Task: estimate the r2SCAN+rVV10 result for NdCdAsO [P4/nmm].
Answer: mean atomic volume 19.8 Å³ per atom

Task: estimate the HSE06 result for ordered Hg0.5Cd0.5S [#156].
Answer: mean atomic volume 25.7 Å³ per atom